First-principles data

At the DFT-PBEsol level, orthorhombic LiMnBiO (Pmma) shows a net spin moment of 0.00 μ_B/atom.